Simulation summary

freestanding anatase-phase (I41/amd) TiO<sub>2</sub> nanosheet with (001) faces and 6 cation layers, 2×2 cell, with 1 × (O replaced by 2 F) on each face per 57 Å² cell
functional: r2SCAN+rVV10
remark: not checked against measurements; these methods wrongly put other TiO2 phases below rutile
energy relative to the bulk rutile (P42/mnm) phase and free HF and H2O at 0 K: 204.5 meV per cation
bulk energy difference ΔE (parent crystal minus P42/mnm rutile): -4.3 meV per cation